We ran r2SCAN+rVV10 on HfTe2Se (P2_1/m) and found that its density ρ is 7.58 g/cm3, its formation energy ΔE_cp relative to the most competing phases is 72 meV per atom, its energy of cohesion is 4.48 eV per atom and its electronic DOS g(E_F) is 0.18 per eV per atom.
When Tc2FeP4 (C2/m) is calculated with PBEsol, the density ρ is 6.75 g/cm3 and the electronic DOS g(E_F) is 0.50 per eV per atom.
When Ba2PI (R-3m) is calculated with r2SCAN+rVV10, the density ρ is 4.50 g/cm3, the formation energy ΔE_cp relative to the most competing phases is -84 meV per atom and the energy of cohesion is 4.07 eV per atom. In the lab, it shows a density of 4.48 g/cm³ (anti-α-NaFeO2 type).
When LiCuO2 (C2/m) (without spin polarization) is calculated with r2SCAN+U, the density ρ is 4.58 g/cm3.
We ran rev-vdW-DF2 on Hg3SnF6 (R-3) and found that its density ρ is 7.59 g/cm3.
When PdPtSn2Se2 (P2_1) is calculated with r2SCAN+rVV10, the density ρ is 9.28 g/cm3, the formation energy ΔE_cp relative to the most competing phases is -9 meV per atom and the energy of cohesion is 4.42 eV per atom.
When SrAl2Te4 (I422) is calculated with r2SCAN+rVV10, the density ρ is 4.68 g/cm3 and the formation energy ΔE_cp relative to the most competing phases is 14 meV per atom.
When InCl (P4/nmm) is calculated with r2SCAN+rVV10, the density ρ is 4.27 g/cm3, the formation energy ΔE_cp relative to the most competing phases is 27 meV per atom and the energy of cohesion is 2.96 eV per atom. As measured, InCl (P213) has a cohesive energy of 2.95 eV per atom. As measured, InCl (phase not stated) has a density of 4.19 g/cm³ (cubic).
We ran r2SCAN on CsRh4P3 (P4/mmm) and found that its density ρ is 6.91 g/cm3, its formation energy ΔE_cp relative to the most competing phases is 62 meV per atom, its energy of cohesion is 4.87 eV per atom and its electronic DOS g(E_F) is 0.49 per eV per atom.
We ran r2SCAN+D4 on BiGaTe (R-3m) and found that its density ρ is 6.65 g/cm3, its formation energy ΔE_cp relative to the most competing phases is 44 meV per atom and its electronic DOS g(E_F) is 0.05 per eV per atom.
When half-Heusler TaIrGe is calculated with r2SCAN+D4, the density ρ is 13.90 g/cm3 and the formation energy ΔE_cp relative to the most competing phases is -177 meV per atom.
When CaN8 (P4/mmm) is calculated with r2SCAN, the density ρ is 1.24 g/cm3, the formation energy ΔE_cp relative to the most competing phases is 88 meV per atom, the energy of cohesion is 4.63 eV per atom and the electronic DOS g(E_F) is 0.49 per eV per atom.
We ran r2SCAN+D4 on bismuth thiobromide (Pnma) and found that its density ρ is 5.71 g/cm3 and its formation energy ΔE_cp relative to the most competing phases is 43 meV per atom. When it is measured, the density is 6.83 g/cm³ (298 K, X-ray).
When B2 CaHg is calculated with r2SCAN, the density ρ is 7.55 g/cm3, the formation energy ΔE_cp relative to the most competing phases is -86 meV per atom, the energy of cohesion is 1.88 eV per atom and the electronic DOS g(E_F) is 0.54 per eV per atom.
When (CF4)(ClF) (R3m) is calculated with r2SCAN+rVV10, the density ρ is 2.19 g/cm3, the formation energy ΔE_cp relative to the most competing phases is 56 meV per atom and the energy of cohesion is 3.45 eV per atom.
We ran r2SCAN on KCd2AlO4 (I-42m) and found that its density ρ is 5.10 g/cm3, its formation energy ΔE_cp relative to the most competing phases is 74 meV per atom and its energy of cohesion is 4.20 eV per atom.
We ran r2SCAN on zirconium oxide (P-42_1m) and found that its density ρ is 6.15 g/cm3, its formation energy ΔE_cp relative to the most competing phases is 70 meV per atom and its energy of cohesion is 7.46 eV per atom. In experiments on ZrO2 (monoclinic, P21/c), the cohesive energy is 7.63 eV per atom (atomization enthalpy at 298 K, thermochemical cycle). In experiments on ZrO2 (phase not stated), the density is 6.1 g/cm³ (ceramic, approximate value).
We ran r2SCAN on LiZrCd2 (Fm-3m) and found that its density ρ is 6.74 g/cm3, its formation energy ΔE_cp relative to the most competing phases is 104 meV per atom, its energy of cohesion is 2.45 eV per atom and its electronic DOS g(E_F) is 0.49 per eV per atom.
When Cs2Sn2O3 (R3m) is calculated with r2SCAN+rVV10, the density ρ is 4.91 g/cm3, the formation energy ΔE_cp relative to the most competing phases is 21 meV per atom and the energy of cohesion is 4.04 eV per atom. Experimentally, Cs2Sn2O3 (orthorhombic, Pnma) has a density of 4.84 g/cm³.
When Ba2PbZrO6 (P4/mbm) is calculated with r2SCAN, the density ρ is 7.29 g/cm3, the formation energy ΔE_cp relative to the most competing phases is 5 meV per atom and the energy of cohesion is 5.72 eV per atom.
When Sb2O3 (C2/m) is calculated with r2SCAN+rVV10, the density ρ is 5.31 g/cm3 and the energy of cohesion is 4.23 eV per atom. In experiments on Sb2O3 (phase not stated), the density is 5.75 g/cm³ (powder) and the cohesive energy is 4.0547 eV per atom (0 K).
When SbI2F6 (Fmmm) is calculated with optB86b-vdW, the density ρ is 4.32 g/cm3, the formation energy ΔE_cp relative to the most competing phases is 95 meV per atom and the electronic DOS g(E_F) is 0.43 per eV per atom.
When CeZr2O6 (Immm) is calculated with r2SCAN+rVV10, the density ρ is 6.61 g/cm3, the formation energy ΔE_cp relative to the most competing phases is 64 meV per atom and the energy of cohesion is 7.44 eV per atom.
We ran PBEsol on rocksalt zirconium(III) nitride and found that its density ρ is 7.41 g/cm3 and its electronic DOS g(E_F) is 0.33 per eV per atom. Experiment gives it a density of 7.349 g/cm³ (NaCl type, X-ray density).